Simulation summary

Compound  System  Method  Remark  Result
dissociation of adsorbed CH2C(O)CHC(CH2)O into adsorbed CH2C(O)CHC(CH)O and H on CO-precovered Ru(0001) (3.9 CO per nm²)  A = 1.02 nm²  r2SCAN+rVV10//rev-vdW-DF2  the same calculation in rev-vdW-DF2 missed its lab check on clean surfaces' barriers  reaction barrier measured from the adsorbed reactant 1.04 eV; reverse barrier referenced to the products adsorbed separately 0.66 eV; ΔEa,app (covered − clean), with gas-phase reference states 0.29 eV
reaction Mo((CH3)3CN)2(C2H5)Cl* → Mo((CH3)3CN)2Cl* + C2H5* on Mo(110)  -  rev-vdW-DF2  this method missed its lab check; a bond is so stretched that an adsorbate may be little more than its pieces; an earlier saddle may be higher  reaction barrier measured from the adsorbed reactant 0.17 eV